When Pb substituting for Al in AlN (Fm-3m) (1 in 27) is calculated with PBE, the substitutional energy is 9.83 eV.
When Br substituting for Te in Mg3Cu2As2Te (P4/mmm) (1 in 4) is calculated with PBEsol, the substitutional energy is -0.59 eV.
When N substituting for O (3-fold site) in InCu7O4 (C2/m) (1 in 8) is calculated with PBEsol, the substitutional energy is 2.53 eV.
We ran PBEsol on W on the Re site (12-fold site) in orthorhombic Re₃N (Amm2) (doped at 1 in 24, biaxially strained by +3% in the (11-20) plane) and found that its substitutional energy is 0.14 eV.
When Hf on the Ti site in rhombohedral TiTaW₂Mo₄ (R-3m) (1/4 substitution) is calculated with PET-OMat-S (machine-learned potential), the substitutional energy is 0.35 eV.
We ran rev-vdW-DF2 on S on the C site (site 3 of 3) in monoclinic Hf₂CN (C2) (1/9 substitution) (remark: doubtful: it includes the strain energy of another functional's geometry) and found that its substitutional energy is 0.76 eV.
We ran PBEsol on Ga on the Si site in rhombohedral ordered Si₀.₅Sn₀.₅ (R-3m) (1/14 substitution) and found that its substitutional energy is 0.14 eV.
When Si on the Al site (site 2 of 3) in rhombohedral Ni₂Al₅ (R-3m) (1/20 substitution) is calculated with PET-MAD-S 1.6 (machine-learned potential), the substitutional energy is 0.38 eV.
When As on the S site in monoclinic BaSeS (Cc) (1/8 substitution) is calculated with MACE-MPA-0 (machine-learned potential), the substitutional energy is 0.79 eV.
We ran AM05 on Sn substituting for As (next to 4 Ga) in Ga2AlPAs2 (P3m1) (1 in 8) (remark: doubtful: it includes the strain energy of another functional's geometry) and found that its substitutional energy is 1.64 eV.
We ran r2SCAN on Ti substituting for V in Na3VO4 (I-42m) (1 in 4) and found that its substitutional energy is 1.73 eV.
We ran MACE-MPA-0+D3(BJ) (machine-learned potential) on Cu on the Zn site (site 2 of 2) in trigonal ordered Cd₀.₅Zn₀.₅O (P3m1) (1/8 substitution) and found that its substitutional energy is 2.38 eV.
We ran LAK on vanadium on the W site in hexagonal ordered W₀.₅Mo₀.₅S₂ (P-6m2) (1/4 substitution) (remark: doubtful: it includes the strain energy of another functional's geometry) and found that its substitutional energy is -0.16 eV.
When Si on the P site in cristobalite-type boron phosphate (I-4) (1/5 substitution) is calculated with PBEsol, the substitutional energy is 1.39 eV.
When N on the O site (site 2 of 4) in monoclinic ordered LuTa₀.₅Nb₀.₅O₄ (P2) (1/16 substitution) is calculated with PBE, the substitutional energy is 5.20 eV.
We ran PET-OMAD-S (machine-learned potential) on As on the Te site (3-fold site) in a sheet of GeIn₂Te₄ (1/16 substitution) and found that its substitutional energy is 1.09 eV.
When Se on the Sb site in CuAu-ordered GaSb₀.₅As₀.₅ (P-4m2) (1/8 substitution) is calculated with PBE+D3(BJ) (remark: doubtful: it includes the strain energy of another functional's geometry), the substitutional energy is -0.29 eV.
When La on the Y site (next to 4 Mg and 8 Y) in rhombohedral MgY₂ (R32) (1/16 substitution) is calculated with MACE-MPA-0 (machine-learned potential), the substitutional energy is -0.02 eV.
We ran PBEsol on Cl on the S site in tetragonal ordered Ge₀.₅Si₀.₅S₂ (I-4) (1/20 substitution) and found that its substitutional energy is 0.39 eV.
We ran r2SCAN on a substitutional P atom in diamond (carbon) (1/54 substitution) (remark: doubtful: it includes the strain energy of another functional's geometry) and found that its substitutional energy is 6.79 eV.
When O substituting for N (site 2 of 2) in Hf5C2N3 (C2/m) (1 in 9) is calculated with r2SCAN, the substitutional energy is -1.54 eV.
We ran LDA on S on the O site (site 3 of 6) in trigonal MgCdZn₄O₆ (P3m1) (1/18 substitution) and found that its substitutional energy is 2.46 eV.
We ran r2SCAN on Ta on the Nb site in trigonal NbWSe₃Te (P3m1) (1/4 substitution) (remark: doubtful: it includes the strain energy of another functional's geometry) and found that its substitutional energy is 0.23 eV.
When La on the Ba site in cubic Ba₂NbRuO₆ (Fm-3m) (1/8 substitution) is calculated with PBE, the substitutional energy is -1.07 eV.